First-principles data

Q: What does r2SCAN+rVV10 give for amorphous Bi66Nb34 oxide (remark: a learned potential made the glass)?
A: The harmonic lattice specific heat C_V at 100 K is 0.148 kJ/(kg K), the harmonic lattice specific heat C_V at 150 K is 0.200 kJ/(kg K), the harmonic lattice specific heat C_V at 200 K is 0.239 kJ/(kg K), the harmonic lattice specific heat C_V at 250 K is 0.266 kJ/(kg K), the harmonic lattice specific heat C_V at 300 K is 0.286 kJ/(kg K) and the harmonic lattice specific heat C_V at 400 K is 0.311 kJ/(kg K).

Q: What does DFT (r2SCAN) give for W68Si32 glass (remark: a learned potential made the glass; not converged)?
A: The thermopower at 300 K is -1.1 μV K⁻¹.

Task: estimate the hybrid DFT (HSE06) result for a Li_i center in amorphous Zr33.33O66.67 (at.%) (remark: this method failed its lab check; a learned potential made the glass; the carrier often lies away from the defect).
Answer: standard deviation of the (+1/0) charge transition level above the VBM across sites 0.13 eV

Task: estimate the r2SCAN with HSE06's shift result for amorphous (WO3)0.33(TeO2)0.67 (remark: a learned potential made the glass).
Answer: computed optical band gap E_g from the Tauc plot 3.482 eV and n (λ = 633 nm) 2.138

Task: estimate the r2SCAN+rVV10 result for amorphous (SiO2)0.91(BaO)0.09 (remark: a learned potential made the glass).
Answer: κ_min (Cahill-Pohl, 300 K) 0.94 W/mK, Cahill-Pohl minimum thermal conductivity at high temperature 1.0 W/mK, longitudinal sound velocity 5.21 km/s and transverse sound velocity 3.09 km/s

Q: What does r2SCAN+rVV10 give for amorphous (ZnO)0.494(Ga2O3)0.176(SnO2)0.329 (remark: a learned potential made the glass; this method failed its lab check; its conductivities tend to be low)?
A: The Allen–Feldman thermal conductivity κ_AF at T = 100 K is 0.445 W/mK, the Allen–Feldman thermal conductivity κ_AF at T = 150 K is 0.586 W/mK, the Allen–Feldman thermal conductivity κ_AF at T = 200 K is 0.681 W/mK, the Allen–Feldman thermal conductivity κ_AF at T = 250 K is 0.747 W/mK, the Allen–Feldman thermal conductivity κ_AF at T = 400 K is 0.848 W/mK and the Allen–Feldman thermal conductivity κ_AF at T = 500 K is 0.879 W/mK.

Q: What does DFT (r2SCAN) give for W80Mo20 glass (at.%) (remark: a learned potential made the glass; some cells are partly ordered)?
A: The ρ_KG(300 K) is 130 μΩ cm.

Task: estimate the r2SCAN+rVV10 result for amorphous Si53Mg31Sr16 oxide (remark: a learned potential made the glass).
Answer: κ_min (Cahill-Pohl, 300 K) 1.0 W/mK, Cahill-Pohl minimum thermal conductivity at high temperature 1.2 W/mK, longitudinal sound velocity 5.76 km/s and transverse sound velocity 3.17 km/s

Q: What does r2SCAN+rVV10 give for amorphous (SnO2)0.634(Ga2O3)0.242(ZnO)0.124 (remark: a learned potential made the glass; this method failed its lab check; its conductivities tend to be low)?
A: The Allen–Feldman thermal conductivity κ_AF at T = 100 K is 0.441 W/mK, the Allen–Feldman thermal conductivity κ_AF at T = 150 K is 0.593 W/mK, the Allen–Feldman thermal conductivity κ_AF at T = 200 K is 0.698 W/mK, the Allen–Feldman thermal conductivity κ_AF at T = 250 K is 0.772 W/mK, the Allen–Feldman thermal conductivity κ_AF at T = 400 K is 0.888 W/mK and the Allen–Feldman thermal conductivity κ_AF at T = 500 K is 0.923 W/mK.

Q: What does DFT (r2SCAN) give for Fe77W8B15 glass (remark: a learned potential made the glass)?
A: The harmonic lattice specific heat C_V at 100 K is 0.199 kJ/(kg K), the harmonic lattice specific heat C_V at 150 K is 0.277 kJ/(kg K), the harmonic lattice specific heat C_V at 200 K is 0.322 kJ/(kg K), the harmonic lattice specific heat C_V at 250 K is 0.349 kJ/(kg K), the harmonic lattice specific heat C_V at 300 K is 0.366 kJ/(kg K) and the harmonic lattice specific heat C_V at 400 K is 0.386 kJ/(kg K).

Q: What does r2SCAN+rVV10 give for amorphous Si93Mg7 oxynitride with 40% N (remark: a learned potential made the glass)?
A: The harmonic lattice specific heat C_V at 100 K is 0.217 kJ/(kg K), the harmonic lattice specific heat C_V at 150 K is 0.371 kJ/(kg K), the harmonic lattice specific heat C_V at 200 K is 0.507 kJ/(kg K), the harmonic lattice specific heat C_V at 250 K is 0.623 kJ/(kg K), the harmonic lattice specific heat C_V at 300 K is 0.721 kJ/(kg K) and the harmonic lattice specific heat C_V at 400 K is 0.870 kJ/(kg K).

Task: estimate the r2SCAN+rVV10 result for amorphous (Ta2O5)0.333(TiO2)0.467(PbO)0.2 (remark: a learned potential made the glass).
Answer: ε_∞ 4.63 and static dielectric constant 24.9